Q: What does linear response in r2SCAN give for cubic PbTlAu [F-43m, no. 216]?
A: The λep (r2SCAN) is 0.84.

Task: estimate the linear response in r2SCAN result for rhombohedral TiScN2 [R-3m, no. 166].
Answer: λep (r2SCAN) 0.46

Task: estimate the linear response in r2SCAN result for tetragonal Au2Ba3 [P4/mbm, no. 127].
Answer: λep (r2SCAN) 0.32

Task: estimate the linear response in r2SCAN result for tetragonal AuAgPd2 [I4/mmm, no. 139].
Answer: λep (r2SCAN) 0.14

Q: What does linear response in r2SCAN give for rhombohedral PtBaRa [R3m, no. 160]?
A: The λep (r2SCAN) is 0.14.

Task: estimate the linear response in r2SCAN result for cubic Th4C3N [Pm-3m, no. 221].
Answer: λep (r2SCAN) 0.69

Task: estimate the linear response in r2SCAN result for orthorhombic Ir2BaH7 [Cmmm, no. 65].
Answer: λep (r2SCAN) 0.42

Task: estimate the linear response in r2SCAN result for SrAcTl2 [Amm2].
Answer: λep (r2SCAN) 0.53

Q: What does linear response in r2SCAN give for tetragonal Pb4KS5 [I4/m, no. 87]?
A: The λep (r2SCAN) is 0.92.

Task: estimate the linear response in r2SCAN result for tetragonal Be2CuPt [I4/mmm, no. 139].
Answer: λep (r2SCAN) 0.56

Q: What does linear response in r2SCAN give for hexagonal PbPtLa [P-62m, no. 189]?
A: The λep (r2SCAN) is 0.34.

Q: What does linear response in r2SCAN give for cubic Rh3H8 [Pm-3m, no. 221]?
A: The λep (r2SCAN) is 0.82.

Q: What does linear response in r2SCAN give for cubic CuPtMg2 [Fm-3m, no. 225]?
A: The λep (r2SCAN) is 0.30.

Q: What does linear response in r2SCAN give for tetragonal Al7AgCa2 [P4mm, no. 99]?
A: The λep (r2SCAN) is 0.23.

Q: What does linear response in r2SCAN give for cubic InRhRuTi [F-43m, no. 216]?
A: The λep (r2SCAN) is 0.04.

Task: estimate the linear response in r2SCAN result for cubic Sn4P3S [Pm-3m, no. 221].
Answer: λep (r2SCAN) 0.82

Task: estimate the linear response in r2SCAN result for RaBaBi [I4/mmm].
Answer: λep (r2SCAN) 0.33

Q: What does linear response in r2SCAN give for YPd2In [Fm-3m]?
A: The λep (r2SCAN) is 0.61.

Q: What does linear response in r2SCAN give for cubic ZrAs [Fm-3m, no. 225]?
A: The λep (r2SCAN) is 0.91.

Q: What does linear response in r2SCAN give for tetragonal InTh2 [I4/mcm, no. 140]?
A: The λep (r2SCAN) is 0.42.

Q: What does linear response in r2SCAN give for orthorhombic AlBe2Pd2Sc [Cmmm, no. 65]?
A: The λep (r2SCAN) is 0.67.

Q: What does linear response in r2SCAN give for orthorhombic IrMg2H3 [Fmmm, no. 69]?
A: The λep (r2SCAN) is 0.24.

Q: What does linear response in r2SCAN give for Mg2IrH2 [Cmcm]?
A: The λep (r2SCAN) is 0.26.

Q: What does linear response in r2SCAN give for cubic SnNb3?
A: The λep (r2SCAN) is 1.87.
Experiment gives it an electron–phonon coupling constant of 1.7 (A15).